| Crystal | Symmetry | System | Method | Remark | Result |
|---|---|---|---|---|---|
| monoclinic CdCu₂GeSe₃Te | Cm, monoclinic | In_Cd, Δμ at the growth limit of lowest defect ΔH_f | r2SCAN+rVV10 with HSE06 band edges | further charges may be stable | defect formation energy E^f for a mid-gap Fermi level 0.32 eV |
| arsenopyrite-type FeSSb(010) surface | - | SbS-terminated, with Fe beneath | r2SCAN | - | surface energy γ 1.02 J m-2 |